We ran r2SCAN on a free-standing (100) nanofilm (thickness 0.39 nm) of cubic Ir (#225) (2 atomic layers) (remark: the relaxation wasn't fully converged; magnetic here, unlike the bulk, perhaps spuriously; functionals differ widely on its moments) and found that its maximum magnetic moment per atomic site is 0.45 μB and its sum of local magnetic moments per 2-atom cell is 0.90 μB. When a free-standing [110] NW (diameter 1.53 nm) of cubic IrAl (#221) (58 atoms per repeat, as Al29Ir29) is calculated with RPBE on rescaled r²SCAN geometries (remark: functionals differ widely on its moments; its moments gain little, and may vanish with more k-points), the maximum magnetic moment per atomic site is 0.00 μB. When a free-standing (11-20) nanofilm (thickness 0.95 nm) of hexagonal Ru (#194) (7 atomic layers) is calculated with PBEsol on rescaled r²SCAN geometries (remark: functionals differ widely on its moments), the maximum magnetic moment per atomic site is 0.20 μB, the lowest site magnetic moment (largest moment taken as positive) is 0.01 μB and the sum of local magnetic moments per 14-atom cell is 0.90 μB. When a free-standing 0.55 nm diameter [110] nanowire of Mo2N (I41/amd) (12 atoms per repeat, as Mo8N4) is calculated with RPBE on rescaled r²SCAN geometries (remark: partly reconstructed from the ideal cut; functionals differ widely on its moments; its moments gain little, and may vanish with more k-points), the maximum magnetic moment per atomic site is 0.00 μB. When (0001) cleavage through a layer of substitutional Sb on Co sites in hexagonal Co (#194) (4.78 Sb per nm² or 1 per 4 primitive cells of the plane, neutral cell, cut between atomic planes 1.98 Å apart) is calculated with PBEsol, the maximum atomic moment m_max at a rigid cleavage opening of 0.25 Å is 1.72 μB, the maximum atomic moment m_max at a rigid cleavage opening of 0.45 Å is 1.74 μB, the maximum atomic moment m_max at a rigid cleavage opening of 0.49 Å is 1.75 μB, the maximum atomic moment m_max at a rigid cleavage opening of 0.65 Å is 1.76 μB, the maximum atomic moment m_max at a rigid cleavage opening of 0.9 Å is 1.77 μB and the maximum atomic moment m_max at a rigid cleavage opening of 1.4 Å is 1.78 μB. We ran RPBE on rescaled r²SCAN geometries on a free-standing (11-20) nanofilm (thickness 1.78 nm) of hexagonal MoP (#187) (11 atomic layers) (remark: functionals differ widely on its moments) and found that its maximum magnetic moment per atomic site is 0.00 μB. When a free-standing [001] NW (diameter 0.56 nm) of orthorhombic TiSi2 (#70) (with a the shortest axis and c the longest, 15 atoms per repeat, as Ti5Si10) is calculated with RPBE on rescaled r²SCAN geometries (remark: partly reconstructed from the ideal cut), the maximum magnetic moment per atomic site is 0.30 μB, the lowest site magnetic moment (largest moment taken as positive) is -0.12 μB and the sum of local magnetic moments per 15-atom cell is 0.11 μB. When a free-standing [100] NW (diameter 0.79 nm) of cubic Mo3Al (#223) (16 atoms per repeat, as Al4Mo12) is calculated with r2SCAN (remark: magnetic here, unlike the bulk, perhaps spuriously; another spin state competes), the maximum magnetic moment per atomic site is 0.46 μB, the lowest site magnetic moment (largest moment taken as positive) is -0.06 μB and the sum of local magnetic moments per 16-atom cell is 2.46 μB. We ran RPBE on rescaled r²SCAN geometries on a free-standing (001) nanofilm (thickness 1.17 nm) of tetragonal TaAs (#109) (8 atomic layers, unlike faces with the top one Ta-terminated) (remark: a lower magnetic state may have been missed) and found that its maximum magnetic moment per atomic site is 0.73 μB, its lowest site magnetic moment (largest moment taken as positive) is -0.02 μB and its sum of local magnetic moments per 8-atom cell is 0.78 μB. When brittle cleavage parallel to the (111) crystallographic plane of cubic Si (#227) (cut between atomic planes 2.36 Å apart) is calculated with r2SCAN, the maximum atomic moment m_max at a rigid cleavage opening of 1.9 Å is 0.22 μB, the maximum atomic moment m_max at a rigid cleavage opening of 2.6 Å is 0.25 μB, the maximum atomic moment m_max at a rigid cleavage opening of 3.6 Å is 0.26 μB and the largest site magnetic moment with the two halves moved rigidly far apart is 0.26 μB. We ran RPBE on rescaled r²SCAN geometries on a free-standing [110] NW (diameter 1.21 nm) of cubic TiN (#225) (36 atoms per repeat, as Ti18N18) and found that its maximum magnetic moment per atomic site is 0.62 μB, its lowest site magnetic moment (largest moment taken as positive) is -0.62 μB and its sum of local magnetic moments per 36-atom cell is 0.01 μB. When a free-standing 0.61 nm diameter [0001] nanowire of WC (P-6m2) (8 atoms per repeat, as W4C4) is calculated with RPBE on rescaled r²SCAN geometries (remark: partly reconstructed from the ideal cut; functionals differ widely on its moments), the maximum magnetic moment per atomic site is 0.40 μB, the lowest site magnetic moment (largest moment taken as positive) is -0.12 μB and the sum of local magnetic moments per 8-atom cell is 0.73 μB. We ran r2SCAN on a free-standing [110] NW (diameter 1.26 nm) of tetragonal WSi2 (#139) (42 atoms per repeat, as W14Si28) (remark: magnetic here, unlike the bulk, perhaps spuriously; functionals differ widely on its moments; its moments gain little, and may vanish with more k-points) and found that its maximum magnetic moment per atomic site is 0.68 μB, its lowest site magnetic moment (largest moment taken as positive) is -0.02 μB and its sum of local magnetic moments per 42-atom cell is 1.22 μB. We ran PBEsol on rescaled r²SCAN geometries on a free-standing 0.45 nm diameter [010] nanowire of Ru2Si (Pnma) (5 atoms per repeat, as Ru3Si2) and found that its maximum magnetic moment per atomic site is 0.92 μB, its lowest site magnetic moment (largest moment taken as positive) is 0.00 μB and its sum of local magnetic moments per 5-atom cell is 1.26 μB. When a free-standing [111] NW (diameter 0.44 nm) of cubic RhAl (#221) (6 atoms per repeat, as Al3Rh3) is calculated with r2SCAN (remark: magnetic here, unlike the bulk, perhaps spuriously; its moments gain little, and may vanish with more k-points), the maximum magnetic moment per atomic site is 0.27 μB, the lowest site magnetic moment (largest moment taken as positive) is 0.00 μB and the sum of local magnetic moments per 6-atom cell is 0.81 μB. We ran PBEsol on rescaled r²SCAN geometries on a free-standing 0.44 nm diameter [2-1-10] nanowire of Os (P63/mmc) (3 atoms per repeat) and found that its maximum magnetic moment per atomic site is 0.54 μB, its lowest site magnetic moment (largest moment taken as positive) is 0.50 μB and its sum of local magnetic moments per 3-atom cell is 1.54 μB. We ran RPBE on rescaled r²SCAN geometries on a free-standing [100] NW (diameter 0.56 nm) of cubic NiAl (#221) (6 atoms per repeat, as Al3Ni3) (remark: functionals differ widely on its moments; its moments gain little, and may vanish with more k-points) and found that its maximum magnetic moment per atomic site is 0.00 μB. When a free-standing 0.43 nm thick (100) film of Mo3Si (Pm-3n) (3 atomic layers, both faces Mo/Si-terminated) is calculated with RPBE on rescaled r²SCAN geometries, the maximum magnetic moment per atomic site is 0.20 μB, the lowest site magnetic moment (largest moment taken as positive) is -0.04 μB and the sum of local magnetic moments per 7-atom cell is 0.74 μB. When a free-standing [0001] NW (diameter 0.44 nm) of hexagonal TaN (#187) (4 atoms per repeat, as Ta2N2) is calculated with PBEsol on rescaled r²SCAN geometries, the maximum magnetic moment per atomic site is 0.39 μB, the lowest site magnetic moment (largest moment taken as positive) is -0.09 μB and the sum of local magnetic moments per 4-atom cell is 0.30 μB. We ran RPBE on rescaled PBEsol geometries on a free-standing 0.42 nm thick (100) film of CoAl (Pm-3m) (3 atomic layers, both faces Al-terminated) and found that its maximum magnetic moment per atomic site is 0.64 μB, its lowest site magnetic moment (largest moment taken as positive) is 0.02 μB and its sum of local magnetic moments per 3-atom cell is 0.68 μB. When a free-standing (110) nanofilm (thickness 2.95 nm) of cubic RuAl (#221) (14 atomic layers, with 7.9 N atoms/nm² adsorbed in an ordered layer on the top face) is calculated with RPBE on rescaled r²SCAN geometries (remark: functionals differ widely on its moments), the maximum magnetic moment per atomic site is 0.00 μB. When a free-standing (001) nanofilm (thickness 2.36 nm) of tetragonal NbAs (#109) (16 atomic layers, unlike faces with the top one Nb-terminated) is calculated with r2SCAN (remark: magnetic here, unlike the bulk, perhaps spuriously), the maximum magnetic moment per atomic site is 1.23 μB, the lowest site magnetic moment (largest moment taken as positive) is -0.05 μB and the sum of local magnetic moments per 16-atom cell is 1.24 μB. When a free-standing 1.1 nm thick (111) film of Rh (Fm-3m) (5 atomic layers, with 8 H atoms/nm² adsorbed in an ordered layer on the top face) is calculated with r2SCAN (remark: magnetic here, unlike the bulk, perhaps spuriously; functionals differ widely on its moments), the maximum magnetic moment per atomic site is 0.31 μB, the lowest site magnetic moment (largest moment taken as positive) is -0.06 μB and the sum of local magnetic moments per 11-atom cell is 1.01 μB. When (111) cleavage through a layer of substitutional Mo on Cu sites in cubic Cu (#225) (4.52 Mo per nm² or 1 per 4 primitive cells of the plane, neutral cell, cut between atomic planes 2.06 Å apart) is calculated with r2SCAN, the maximum atomic moment m_max at a rigid cleavage opening of 0.25 Å is 1.40 μB, the maximum atomic moment m_max at a rigid cleavage opening of 0.45 Å is 1.50 μB, the maximum atomic moment m_max at a rigid cleavage opening of 0.49 Å is 1.52 μB, the maximum atomic moment m_max at a rigid cleavage opening of 0.65 Å is 1.58 μB, the maximum atomic moment m_max at a rigid cleavage opening of 0.9 Å is 1.66 μB and the maximum atomic moment m_max at a rigid cleavage opening of 1.4 Å is 1.74 μB.